Crystal, Symmetry, Theory, Magnetic moment [μB per atom]
SnSb2O7, "Pnma, orthorhombic", r2SCAN+rVV10, 0.0